Computed values

The nitrogen interstitial in hafnium zirconate [Pc, No. 7] (polar orthorhombic phase, Hf and Zr in alternate (001) planes, charge -2, spin 1/2, about C1 symmetry, nucleus: Zr with 7 O at 2.08 to 2.49 Å and 1 N at 2.27 Å, 2.27 Å from the atom with the most spin) was studied in r²SCAN on HSE06 geometries (remark: this charge is never the stable one), where its ⁹¹Zr quadrupole coupling constant C$_{Q}$ equals -30.2 MHz and its integrated spin magnetization in the atom's Voronoi volume equals 0.002 electrons.
Within ωB97M-V/SMD//B3LYP-D4 with 12 explicit outer waters, [Co(C$_{2}$H$_{7}$NO)(H$_{2}$O)$_{4}$]²⁺ + C$_{2}$H$_{7}$NO = [Co(C$_{2}$H$_{7}$NO)$_{2}$(H$_{2}$O)$_{2}$]²⁺ + 2 H$_{2}$O (aqueous) (ligand, in any protonation state: ethanolamine) (remark: this method missed its lab check; the method's mean absolute error on like measurements is 1.8 log units) is found to have a log10 of the complex formation constant at 25 °C of 5.2 and a Δ$_{r}$G° at 25 °C of -29.9 kJ mol⁻¹.
Mg on Ge's site in diamond-cubic Ge [Fd-3m] (in its lowest form at each charge) was studied in r2SCAN, where its P$_{min}$ (q = -1, E$_{F}$ at VBM), lowest principal value of the elastic dipole tensor P$_{ij}$ (P > 0 for expansion) equals 0.3 eV, its intermediate principal value of the elastic dipole tensor (positive = expansive) for charge state -1, Fermi level at the VBM equals 7.2 eV and its highest principal component of the elastic dipole tensor, P$_{max}$ (charge state -1, Fermi level at the valence band maximum, positive for expansion of the host) equals 7.2 eV.
Migration of the O$_{\mathrm{C}}$–Va$_{\mathrm{C}}$ pair in 4H-carborundum (path: the lowest for long-range travel within one plane, charge +2) was studied in r2SCAN (remark: a rival form or path lies close; not checked against measurements), where its minimum eigenvalue of ΔP$_{ij}$ = P$_{ij}$(saddle) − ⟨P$_{ij}$(ground state)⟩, averaged over orientations, P being the elastic dipole tensor (positive for expansion) equals -21.5 eV, its second-largest eigenvalue of the migration dipole tensor P$_{sad}$ − ⟨P$_{gs}$⟩, ground state averaged over its orientations, positive sign for dilation equals -1.4 eV and its max. principal value of the migration dipole tensor, transition state minus orientational average of the ground state (> 0 for expansion) equals 31.7 eV.
Within CCSD(T)//PBE0-D3(BJ), the gas-phase reaction TaEtF4 → TaHF4 + C2H4 (remark: not checked against measurements) is found to have a one-step activation enthalpy at 298 K of 142.5 kJ mol⁻¹.
monoclinic P21/c ZrO$_{2}$ with 6.25% cation-site Y doping and 1.56% of O sites vacant for charge compensation (clamped to the polar phase's (001) plane at -2% biaxial strain, in its own lowest orientation, one quasi-random Zr30Y2O63 cell) was studied in PBEsol (remark: not checked against measurements), where its total energy difference with respect to the Pca2_1 ferroelectric film equals -26.4 meV per formula unit.
An In atom (bonded to 6 O at 2.11 to 2.33 Å) in glassy InGaZnO$_{4}$ (defect-free, quenched sample 4) was studied in r²SCAN with semicore states (remark: such values missed their lab check, which had only other elements; a learned potential made the glass), where its QCC C_Q for In-115 equals -168 MHz.
the aqueous complexation reaction [In(H$_{2}$O)$_{6}$]³⁺ + C$_{2}$H$_{3}$N$_{4}$⁻ = [In(C$_{2}$H$_{4}$N$_{4}$)(OH)(H$_{2}$O)$_{4}$]²⁺ + H$_{2}$O (ligand, in any protonation state: 3-amino-1,2,4-triazole) was studied in r²SCAN-D4/SMD//B3LYP-D4 with 12 explicit outer waters (remark: the same calculation in ωB97M-V/SMD missed its lab check; the method's mean absolute error on like measurements is 1.9 log units), where its log10 of the complex formation constant at 25 °C equals 11.7.
Within transition-state theory on ωB97M-V//r²SCAN+rVV10, tetrakis(dimethylamido)hafnium adsorbed on a full inhibitor layer of 2,2,6,6-tetramethyl-3,5-heptanedione (enol) (bound by Hthd + OH* → C11H19O2* + H2O; 1.4 per nm²), less one molecule per cell, on non-crystalline SiO$_{2}$ with 4.1 surface OH groups per square nanometer (1.45 nm² cell, gas at 10 Pa) (remark: not checked against measurements; one patch of a glass that a learned potential made; the slab has a lower form; with estimated vibrations) is found to have a log10(equilibrium coverage) of the molecularly adsorbed species at 250 °C, as a fraction of sites and with reactions neglected of -6.7.
Within ωB97M-V/SMD//B3LYP-D4, the aqueous cleavage of the Si-C bond of Si(CH2SiH3)2F-CH2SiH3 (a cluster model of SiC or SiCO) by acid hydrolysis with H3O⁺ (3 further explicit waters, etchant at 1 mol/L, direct path with no adduct) (remark: this method missed its lab check; probably too high, as the hydronium must stay beside the bond) is found to have a ΔE$_{elec}$ of the reactant complex vs. separated reactants of -26.9 kJ mol⁻¹, an electronic energy of the first transition state relative to the separated reactants (2 H transfers) of 113.1 kJ/mol, an electronic energy of the intermediate relative to the separated reactants (with the bond whole) of 96.7 kJ/mol and an electronic energy change from the isolated reactants to the product complex of -107.7 kJ mol⁻¹.
Within ωB97M-V//r²SCAN+rVV10, the reaction Zn* + Htfac(g) → Zn(tfac)* + H* (on O) (tfac = trifluoroacetylacetonate) at a top Zn atom (originally bonded to 3 O) on wurtzite-type ZnO(10$\bar{1}$0), clean surface (1.34 nm² cell) (remark: not checked against measurements) is found to have a reaction energy of the ligand's uptake of -2.60 eV.
Within HSE06 on r²SCAN+rVV10 geometries, the (110) 180° domain wall in tetragonal BaTiO$_{3}$ (at -2.5% biaxial strain across the polar axis) (remark: not checked against measurements) is found to have a domain-wall energy of 33.7 mJ/m².
The etch step *Ti + *OH + HF(g) → *Ti-F + H2O(g) (HF turning OH into H2O) on TiN(111), with a full layer of O in the places of the next N, and H on one O in three (0.93 nm² cell) was studied in r²SCAN+rVV10, where its Ti-F separation at the saddle point (bond formed in the reaction) equals 1.96 angstrom, its O-H separation at the saddle point (bond formed in the reaction) equals 1.02 angstrom, its r(F-H) at the TS, bond broken equals 1.32 angstrom, its O–Ti separation at the saddle point (shortest of 3 bonds broken in the reaction) equals 2.11 angstrom, its length of the longest of 3 scissile O-Ti bonds in the transition-state geometry equals 3.31 angstrom and its lower bound on the imaginary frequency of the transition state equals 131 1/cm.
An S atom (bonded to 2 C, and to Mo of the surface) of intact adsorbed thiophene on clean (110) surface of molybdenum (coverage 0.89 per nm²) was studied in PBEsol ΔSCF on r²SCAN+rVV10 geometries (remark: its lab check passed, but had no case like this; at best metastable, as a reacted form is lower), where its sulfur 2p3/2 electron binding energy below the Fermi level after calibration against a single experimental peak equals 163.25 eV.
Within ωB97M-V//ωB97X-D3(BJ), the gas-phase ion-pair formation e⁻ + AlMe(iPr) → AlMe⁺ + iPr⁻ + e⁻ (remark: not checked against measurements) is found to have a thermochemical threshold at 0 K of 9.32 eV.
Within r²SCAN-D4//ωB97X-D3(BJ), gaseous P(vinyl)3 (name: trivinylphosphine) (remark: not checked against measurements) is found to have a vertical ionization energy of 7.98 eV and an adiabatic ionisation energy of 7.28 eV.
One H2 molecule in Ga$_{2}$O$_{3}$ with an amorphous structure (at one cell's lowest site, centred 2.66 Å from the nearest atom of the undisturbed glass, closest contact H to O 2.35 Å) was studied in r²SCAN on r²SCAN+rVV10 geometries (remark: not checked against measurements; a learned potential made the glass; for the intact gas, which may also react with the glass), where its solution energy (relative to the free gas, negative if bound) equals 0.00 eV.
An O atom (neighbours Ga at 1.81 Å (which has 4 O), Zn at 2.00 Å (5 O), In at 2.15 Å (6 O), In at 2.51 Å (6 O)) in amorphous In-Ga-Zn-O (In:Ga:Zn = 2:2:1) (defect-free, quenched sample 8) was studied in HSE06 ΔSCF on r²SCAN geometries (remark: not checked against measurements; a learned potential made the glass), where its oxygen 1s core-level binding energy minus its mean value in the film without defects equals -0.14 eV.
the bond scission of adsorbed WO$_{2}$Br$_{2}$ that gives WO$_{2}$Br* and Br* on tungsten (110) was studied in harmonic transition-state theory on rev-vdW-DF2 (remark: this method missed its lab check on barriers), where its log10 of the reverse rate constant in s⁻¹ at 300 °C, per site at unit coverages equals 7.4 and its log10 of the reactive uptake coefficient per gas-surface collision at T = 300 °C equals 0.0.
The reaction [C4H9S]* + HfCl4 → Cl* + [C4H9S]HfCl3 at a full inhibitor layer of butanethiol (bound by BuSH → C4H9S* + ½ H2; 6.1 per nm²) on bare Cu(111) (1.48 nm² cell, gas at 10 Pa) was studied in transition-state theory on r²SCAN+rVV10 (remark: not checked against measurements; from a constrained structure, not a true saddle; the final products' energy is unknown; with estimated vibrations), where its log10 of net reaction events per site per second at 150 °C, disregarding competing reactions equals -39.9, its log10 of net reaction events per site per second at 250 °C, disregarding competing reactions equals -32.2 and its log10 of net reaction events per site per second at 350 °C, disregarding competing reactions equals -27.0.
polar orthorhombic Hf$_{0.5}$Zr$_{0.5}$O$_{2}$ (space group 29) with a cation-site Si fraction of 6.25% (clamped to the polar phase's (111) plane at -2% biaxial strain, in its own lowest orientation, one quasi-random Hf15Zr15Si2O64 cell) was studied in r²SCAN+rVV10, where its mean net Bader charge of Si equals 3.31 e, its mean net Bader charge of Hf equals 2.72 e, its mean net Bader charge of Zr equals 2.69 e and its mean net Bader charge of O equals -1.37 e.
Within LAK ΔSCF on r²SCAN geometries, an O atom (neighbours Zn at 1.88 Å (which has 4 O), In at 2.05 Å (4 O), In at 2.17 Å (6 O); 2.76 Å from the defect) at interstitial H (charge -1; as H on metal; nearest metals In at 2.0 Å, In at 2.0 Å, In at 2.3 Å, Zn at 3.0 Å and Zn at 3.0 Å) in amorphous In-Ga-Zn-O (In:Ga:Zn = 4:2:3) (remark: not checked against measurements; a learned potential made the glass; usually not the lowest form at this charge; includes a lasting rearrangement of the glass; without the cell's charged background, about 0.2 eV higher per unit of positive charge) is found to have an oxygen 1s core-level binding energy minus its mean value in the film without defects of -0.83 eV.
Si substituting for Mo at the coincidence interface of tetragonal MoSi2(110) with N-terminated WC-type TaN(0001) (one antisite atom per 0.71 nm², matched at 4:9 surface cells, rotated by 0.1°, TaN strained by 2.8% and 2.5%) was studied in RPBE (remark: the same calculation in r2SCAN missed its lab check; an idealized interface, with no sites tried inside the TaN; the fracture surfaces are metastable), where its Rice–Wang ΔW$_{sep}$ per antisite atom (TaN fracture surface, < 0 embrittling) equals -2.18 eV.
Within rev-vdW-DF2, adsorbed Al(C5H7O2)(CH$_{3}$) on the mixed Al–Co-terminated (110) facet of CoAl (acac: acetylacetonate) (remark: the program warned about an electronic state) is found to have a net atoms-in-molecules (AIM) charge of the adsorbate of -0.77 e, an adsorbate-induced work function change, one adsorbate per 0.91 nm² of -0.60 eV and a highest-frequency harmonic mode of the adsorbate of 3022 1/cm.